formula	space group	case	theory	remark	result
La<sub>3</sub>AlO<sub>6</sub>	Cmc2<sub>1</sub>, #36	La<sub>i</sub>	DD-RSH-CAM	-	(0/-1) charge transition level above the VBM 6.85 eV; (0/-1) charge transition level below the CBM 0.30 eV
Mg<sub>2</sub>Ga<sub>2</sub>SeS<sub>4</sub>	P-3m1, #164	N<sub>Se</sub>	HSE06	further charges may be stable	(0/-1) charge transition level above the VBM 0.16 eV; (0/-1) charge transition level below the CBM 1.18 eV
As<sub>2</sub>SO<sub>6</sub>	P2<sub>1</sub>2<sub>1</sub>2, #18	Al<sub>As</sub>	DD-RSH-CAM	further charges may be stable	(0/-1) charge transition level above the VBM 4.95 eV; (0/-1) charge transition level below the CBM 2.50 eV; (-1/-2) charge transition level above the VBM 5.66 eV; (-1/-2) charge transition level below the CBM 1.80 eV
C<sub>17</sub>H<sub>17</sub>ClN<sub>2</sub>O<sub>3</sub>	P-1, #2	Va<sub>H</sub>, atomic position 2i: 0.14, 0.57, 0.31	HSE06	-	(+1/0) charge transition level above the VBM 0.46 eV; (+1/0) charge transition level below the CBM 3.02 eV
CdZnTe<sub>2</sub>	R3m, #160	Li<sub>Zn</sub>	HSE06	-	(0/-1) charge transition level above the VBM 0.06 eV; (0/-1) charge transition level below the CBM 1.62 eV
Lu<sub>3</sub>B<sub>5</sub>O<sub>12</sub>	Pmna, #53	H<sub>i</sub>	DD-RSH-CAM	-	(+1/-1) charge transition level above the VBM 6.29 eV; (+1/-1) charge transition level below the CBM 2.70 eV
Lu6Ge4O17	P2/c	O vacancy, site 2e at 0 0.53 0.25	r²SCAN with HSE06 band edges	further charges may be stable	(+2/0) charge transition level above the VBM 2.04 eV; (+2/0) charge transition level below the CBM 3.34 eV
o-HfO<sub>2</sub>	Pca2<sub>1</sub>, #29	Y<sub>Hf</sub>	HSE06	the host may rearrange around Y_Hf(+1)	(+1/0) charge transition level above the VBM 0.45 eV; (+1/0) charge transition level below the CBM 5.64 eV
InGaZnO<sub>4</sub>	P2/m, #10	W<sub>In</sub>–Sn<sub>Ga</sub>, ordered alloy	r²SCAN	Sn_Ga–W_In(+3) can rearrange into a lower defect; Sn_Ga–W_In(+2) can rearrange into a lower defect	(+3/+2) charge transition level above the VBM 1.47 eV
YF3	P63/m	interstitial Cu	HSE06	further charges may be stable	(+3/+2) charge transition level above the VBM 0.43 eV; (+3/+2) charge transition level below the CBM 10.00 eV; (+2/+1) charge transition level above the VBM 3.97 eV; (+2/+1) charge transition level below the CBM 6.46 eV; (+1/0) charge transition level above the VBM 8.30 eV; (+1/0) charge transition level below the CBM 2.13 eV
In3AlP4	P-43m	O on P's site	HSE06	further charges may be stable	(+1/-1) charge transition level above the VBM 1.30 eV; (+1/-1) charge transition level below the CBM 0.71 eV
beta-HgS	F-43m, #216	Cl<sub>S</sub>	HSE06	-	(+1/0) charge transition level above the VBM 0.39 eV; (+1/0) charge transition level below the CBM 0.00 eV
alpha-LiAlSi<sub>2</sub>O<sub>6</sub>	-	Al<sub>Li</sub>	HSE06	-	(+2/+1) charge transition level above the VBM 5.34 eV; (+2/+1) charge transition level below the CBM 2.20 eV; (+1/0) charge transition level above the VBM 5.52 eV; (+1/0) charge transition level below the CBM 2.02 eV; (0/-2) charge transition level above the VBM 6.34 eV; (0/-2) charge transition level below the CBM 1.20 eV
HfSe3	P21/m	F on Se's site, site 2e at 0.74 0.25 0.45	HSE06	-	(+1/0) charge transition level above the VBM 0.90 eV; (+1/0) charge transition level below the CBM 0.04 eV
2H-MoS<sub>2</sub>	P6<sub>3</sub>/mmc, #194	In<sub>Mo</sub>	DD-RSH-CAM	further charges may be stable	(0/-1) charge transition level above the VBM 0.45 eV; (0/-1) charge transition level below the CBM 1.03 eV
KCu2NbSe4	Ama2	N on Se's site, site 4b at 0.25 0.5 0.5	r²SCAN+rVV10 with HSE06 band edges	-	(+1/0) charge transition level above the VBM 0.23 eV; (+1/0) charge transition level below the CBM 1.99 eV; (0/-1) charge transition level above the VBM 0.72 eV; (0/-1) charge transition level below the CBM 1.49 eV
Ba<sub>2</sub>YGaTe<sub>5</sub>	Cmc2<sub>1</sub>, #36	Mg<sub>Ga</sub>	r²SCAN+rVV10 with HSE06 band edges	further charges may be stable	(+1/-1) charge transition level above the VBM 0.07 eV; (+1/-1) charge transition level below the CBM 1.01 eV
BaLa<sub>2</sub>ZnS<sub>5</sub>	I4/mcm, #140	H<sub>i</sub>	HSE06	-	(+1/-1) charge transition level above the VBM 1.98 eV; (+1/-1) charge transition level below the CBM 0.36 eV
stibnite-type BiSbSe<sub>3</sub>	-	Se<sub>Sb</sub>	r²SCAN+rVV10 with HSE06 band edges	-	(+1/0) charge transition level above the VBM 0.73 eV; (+1/0) charge transition level below the CBM 0.60 eV; (0/-1) charge transition level above the VBM 0.81 eV; (0/-1) charge transition level below the CBM 0.53 eV
AgMg<sub>2</sub>InSe<sub>4</sub>	I-42m, #121	H<sub>i</sub>	HSE06	-	(+1/-1) charge transition level above the VBM 1.73 eV; (+1/-1) charge transition level below the CBM 0.48 eV
beta-Ga<sub>2</sub>O<sub>3</sub>	C2/m, #12	O<sub>i</sub>–S<sub>O</sub>	HSE06	-	(0/-2) charge transition level above the VBM 4.11 eV; (0/-2) charge transition level below the CBM 0.07 eV
TeO<sub>2</sub>	C2/c, #15	Cr<sub>Te</sub>	DD-RSH-CAM	-	(+1/0) charge transition level above the VBM 0.02 eV; (+1/0) charge transition level below the CBM 4.66 eV; (0/-1) charge transition level above the VBM 1.04 eV; (0/-1) charge transition level below the CBM 3.64 eV; (-1/-3) charge transition level above the VBM 4.29 eV; (-1/-3) charge transition level below the CBM 0.39 eV
monoclinic Cu<sub>2</sub>SiS<sub>3</sub>	-	Va<sub>S</sub>, 4a site at (0.37, 0.42, 0.12)	HSE06	further charges may be stable	(0/-1) charge transition level above the VBM 1.78 eV; (0/-1) charge transition level below the CBM 0.67 eV; (-1/-2) charge transition level above the VBM 1.95 eV; (-1/-2) charge transition level below the CBM 0.51 eV
Ba2ZnGe2O7	P-421m	Al on Ge's site	r²SCAN with HSE06 band edges	-	(0/-1) charge transition level above the VBM 1.66 eV; (0/-1) charge transition level below the CBM 3.38 eV